Simulation summary

## Ta(110) surface alloy with 25 at.% Ni in the outermost layer
DFT-PBEsol results
remark: the added element's arrangement is assumed
d-band centre of top-layer Ni relative to the Fermi level: -1.57 eV
d-band centre of top-layer Ta relative to the Fermi level: 1.00 eV